First-principles data

formula; symmetry; case; theory; remark; result
TiMoS4; No. 187; -; GGA-PBEsol; -; electronic DOS g(EF) 0.248 states/eV per atom
PbHgS2; No. 156; -; mBJ; -; calculated Eg (direct) 1.669 eV
BaNa2S2; No. 164; -; LDA; -; elastic Debye temperature θD 303.3 K
CdZnAl4O8; No. 216; -; LDA; -; calculated Eg (direct) 3.103 eV
CdNiO2; P3m1; -; LDA; -; volume 13 Å^3/atom
Mg2Hg3Te5; Imm2; +2.25% shear strain between [100] and [010]; PBE0@PBE; -; calculated Eg (direct) 1.725 eV
tetragonal perovskite barium titanate; -; -; PBE+U; doubtful; minimum optical phonon frequency ω_min at the Γ point (imaginary modes negative) 123.0 1/cm
ScSb3SeTe5; No. 6; -; HSE; -; calculated Eg (direct) 0.792 eV
Y2Sc2InN5; No. 139; -0.8% biaxial strain in the (001) plane; GGA-PBEsol; -; "strain energy Es 1.977 meV/atom; average in-plane stress (σxx + σyy)/2 (tensile > 0) -3.092 GPa"
ordered Ge0.625Si0.375; No. 156; -1.2% uniaxial strain along [0001]; HSE; -; calculated Eg (direct) 0.894 eV
Cs2SBrF6; No. 225; -; optB88-vdW; -; volume 21 Å^3/atom
Zr4GeBi7; No. 6; -; PET-MAD-S 1.6 (machine-learned potential); -; volume 26 Å^3/atom